{"formula": "tetragonal NaS", "sg": "I4/mmm", "xc": "BLYP", "mean electron effective mass [electron masses]": 0.57}
{"formula": "Mg5S4Se", "sg": "I4/mmm", "xc": "HSE06", "remark": "doubtful", "mean electron effective mass [electron masses]": 0.33}
{"formula": "BaBiSbO4", "sg": "C2/m", "xc": "MS0", "remark": "doubtful", "mean electron effective mass [electron masses]": 0.48}
{"formula": "Mg4Hg6Te5S3Se2", "sg": "C2", "xc": "r2SCAN", "mean electron effective mass [electron masses]": 0.07}
{"formula": "monoclinic Mg3Zn2Cd4Se9", "sg": "Cm", "xc": "r2SCAN", "mean electron effective mass [electron masses]": 0.14}
{"formula": "Ag2AlGaSe4", "sg": "Pc", "xc": "r²SCAN+SOC", "mean electron effective mass [electron masses]": 0.14}
{"formula": "trigonal Ti2PtSe6", "sg": "P-31m", "xc": "r²SCAN+rVV10", "remark": "doubtful: the gap is so narrow that the bands may be inverted", "mean electron effective mass [electron masses]": 1.13}
{"formula": "orthorhombic Sr3SiO", "sg": "Imma", "xc": "r2SCAN", "mean electron effective mass [electron masses]": 0.14}
{"formula": "Sb2SSe2", "sg": "R3m", "case": "sheet, 3 layers", "xc": "TASK", "mean electron effective mass [electron masses]": 0.17}
{"formula": "AgSbS", "sg": "Pnma", "xc": "mBEEF", "mean electron effective mass [electron masses]": 0.09}
{"formula": "monoclinic Cs2NH5", "sg": "Cm", "xc": "sX-LDA", "mean electron effective mass [electron masses]": 1.10}
{"formula": "monoclinic Ag2Ga2SSe3", "sg": "C2", "xc": "r2SCAN", "mean electron effective mass [electron masses]": 0.12}
{"formula": "monoclinic Gd3YSc4O12", "sg": "Pm", "xc": "r2SCAN", "mean electron effective mass [electron masses]": 2.36}
{"formula": "hexagonal ZrSe2", "sg": "P6_3mc", "case": "isolated sheet, 1-layer slab", "xc": "LDA", "remark": "doubtful: the gap is so narrow that the bands may be inverted", "mean electron effective mass [electron masses]": 0.32}
{"formula": "tetragonal BeAg2SiTe4", "sg": "I-4", "xc": "PBEsol", "mean electron effective mass [electron masses]": 0.25}
{"formula": "trigonal La2GeI2", "sg": "P-3m1", "xc": "HSE06+D3(BJ)", "mean electron effective mass [electron masses]": 0.33}